Computed values

r2SCAN+rVV10 predicts that the reaction F* + HfCp(NMe2)3 → NMe2* + Hf(C5H5)F(NMe2)2 (HfCp(NMe2)3 = (cyclopentadienyl)tris(dimethylamido)hafnium) on amorphous SiO2 with 4.1 F per nm² (1.45 nm² cell) (remark: one patch of a glass that a learned potential made; the slab has a lower form) has a Hf-F distance at the transition state (a bond that the reaction forms) of 2.00 Å, a N-Si distance at the transition state (a bond that the reaction forms) of 1.73 Å, a F-Si distance at the transition state (a bond that the reaction breaks) of 2.15 Å, a Hf-N distance at the transition state (a bond that the reaction breaks) of 3.16 Å, a lower bound on the transition state's imaginary frequency of 39 cm-1 and a zero-point correction to the transition-state energy (relative to the separated reactants) of 0.11 eV.
r2SCAN+rVV10 gives monoclinic (P21/c) HfO2 with Sc on 12.5% of the cation sites and compensating vacancies on 3.12% of the O sites (clamped to the polar phase's (001) plane at +2% biaxial strain, in its own lowest orientation, one quasi-random Hf28Sc4O62 cell) (remark: not checked against measurements) a mean static permittivity (at fixed strain) of 16.8, a static permittivity normal to the film (at fixed strain, with its long axis in the film's plane and its twofold axis in the film's plane) of 18.4, a mean optical permittivity of 4.49, a lowest principal static permittivity (at fixed strain) of 14.6, a middle principal static permittivity (at fixed strain) of 17.3 and a highest principal static permittivity (at fixed strain) of 18.5.
r2SCAN-D4/SMD//B3LYP-D4 gives the cleavage of the Si–O bond by aqueous F⁻ in the Si(OSiH3)2(OH)-OSiH3 cluster model of SiO2 (3 further explicit waters, etchant at 1 mol/L, associative path) (remark: this method missed its lab check) a Gibbs energy barrier at 25 °C (largest rise from the reactants or any minimum reached first) of 64.8 kJ/mol and a log10 of the Eyring rate per bond in s⁻¹ (25 °C, 1 mol/L of etchant) of 1.4.
PBEsol gives rock salt Al0.83Sc0.17N with La on 4.17% of the cation sites (stress-free, one quasi-random Al38Sc8La2N48 cell) (remark: the same calculation in r2SCAN+rVV10 missed its lab check) an energy relative to the wurtzite phase of 234.0 meV per formula unit.
scalar-relativistic Hartree-Fock gives a free pair of neutral bromine and rhodium atoms (lowest electronic state found, relative to the separate atoms) (remark: not checked against measurements) an interaction energy (0.3 Å apart) of 9680.3 eV, an interaction energy (0.45 Å apart) of 3274.8 eV, an interaction energy (0.5 Å apart) of 2328.2 eV, an interaction energy (0.6 Å apart) of 1268.4 eV, an interaction energy (0.7 Å apart) of 753.0 eV and an interaction energy (0.8 Å apart) of 467.3 eV.
scalar-relativistic r2SCAN gives a free pair of neutral yttrium and niobium atoms (lowest electronic state found, positive if the Nb end is positive) a dipole moment (1.4 Å apart) of -0.23 D, a dipole moment (1.5 Å apart) of -0.55 D, a dipole moment (1.6 Å apart) of -0.91 D, a dipole moment (1.8 Å apart) of -1.64 D, a dipole moment (2 Å apart) of -2.04 D and a dipole moment (2.2 Å apart) of -1.98 D.
harmonic transition-state theory on RPBE//rev-vdW-DF2 gives the elementary step SiFN(CH3)2* → SiN(CH3)2* + F* on the Si-terminated (011) surface of MnP-type RhSi (axes b < a < c) a log10 of the forward rate constant in s⁻¹ (200 °C) of 7.0, a log10 of the forward rate constant in s⁻¹ (300 °C) of 8.2, a log10 of the forward rate constant in s⁻¹ (400 °C) of 9.1 and a log10 of the backward rate constant in s⁻¹ (300 °C, per site at unit coverages) of 10.9.
scalar-relativistic MP2 gives an isolated pair of neutral H and Li atoms (lowest electronic state found, relative to the separate atoms) (remark: not checked against measurements) an interaction energy (0.5 Å apart) of 18.89 eV, an interaction energy (0.6 Å apart) of 12.04 eV, an interaction energy (0.7 Å apart) of 7.353 eV, an interaction energy (0.8 Å apart) of 4.099 eV, an interaction energy (0.9 Å apart) of 1.846 eV and an interaction energy (1 Å apart) of 0.299 eV.